Computed values

1. migration of Ti along a Σ3 [11̄0](111) symmetric tilt grain boundary in fcc-Ir: GGA-PBEsol (remark: the same calculation in r2SCAN missed its lab check) migration barrier of the pair of substitutional Ti and a vacancy on Ir sites (along [1-10]) 2.65 eV, migration barrier of the pair of substitutional Ti and a vacancy on Ir sites (along [11-2]) 2.65 eV